Simulation summary

[r²SCAN] LuHf2Pt3Sn2Bi (Cmc21): net spin moment = 0.00 μB per atom